Computed values

We ran optB88-vdW//r²SCAN+rVV10 on aniline adsorbed on amorphous SiO2 with 4.1 Si-CH3 per nm² (1.45 nm² cell) (remark: not checked against measurements; one patch of a glass that a learned potential made; the slab may have a lower form) and found that its energy of molecular adsorption, with negative values meaning bound is -1.04 eV.
We ran r²SCAN+rVV10 on (tert-butylimido)tris(dimethylamido)tantalum adsorbed on a full inhibitor layer of (dimethylamino)trimethylsilane (bound by SiMe3(NMe2) → SiC5H14N* + ½ H2; 1.9 per nm²) on bare Ru(0001) (1.57 nm² cell) (remark: not checked against measurements) and found that its energy of molecular adsorption, with negative values meaning bound is -0.33 eV.
When (dimethylamino)trimethylsilane adsorbed on TiN(111), with a full layer of O in the places of the next N, and H on one O in three (0.93 nm² cell) is calculated with RPBE//r²SCAN+rVV10 (remark: not checked against measurements), the energy of molecular adsorption, with negative values meaning bound is 0.05 eV.
When tetrakis(dimethylamido)molybdenum adsorbed on amorphous Al2O3 surface bearing 7.2 OH groups per nm² (1.11 nm² supercell) is calculated with rev-vdW-DF2//r²SCAN+rVV10 (remark: not checked against measurements; a lower, reacted state exists; a structure isn't fully relaxed; one patch of a glass that a learned potential made; the slab has a lower form), the energy of molecular adsorption, with negative values meaning bound is -1.16 eV.
When (cyclopentadienyl)trimethoxohafnium adsorbed on a full inhibitor layer of butanethiol (bound by BuSH → C4H9* + S* + ½ H2; 2.7 per nm²), less one molecule per cell, on clean W(110) surface (1.48 nm² supercell) is calculated with r²SCAN+rVV10 (remark: not checked against measurements), the energy of molecular adsorption, with negative values meaning bound is -1.05 eV.
We ran r²SCAN+rVV10 on tetrakis(dimethylamido)hafnium adsorbed on a full inhibitor layer of butylamine (bound by BuNH2 + OH* → C4H10N* + H2O; 4.2 per nm²), less one molecule per cell, on amorphous HfO2 surface bearing 6.7 OH groups per nm² (1.19 nm² supercell) (remark: not checked against measurements; one patch of a glass that a learned potential made; the adsorbed precursor has a lower state, perhaps behind a barrier) and found that its energy of molecular adsorption, with negative values meaning bound is -0.89 eV.
When tetrakis(dimethylamido)hafnium adsorbed on a full inhibitor layer of butanoic acid (bound by nPrCOOH + NH2* → C4H7O2* + NH3; 4.3 per nm²) on amorphous Si3N4 with 4.3×10¹⁴ cm⁻² NH2 and 4.3×10¹⁴ cm⁻² NH (1.16 nm² supercell) is calculated with ωB97M-V//r²SCAN+rVV10 (remark: not checked against measurements; one patch of a glass that a learned potential made; the slab has a lower form), the energy of molecular adsorption, with negative values meaning bound is -0.81 eV.
When trimethylgallium adsorbed on a full inhibitor layer of aniline (bound by aniline → C6H6N* + ½ H2; 2.6 per nm²), less one molecule per cell, on clean Mo(110) surface (1.54 nm² supercell) is calculated with rev-vdW-DF2//r²SCAN+rVV10 (remark: not checked against measurements), the energy of molecular adsorption, with negative values meaning bound is -1.65 eV.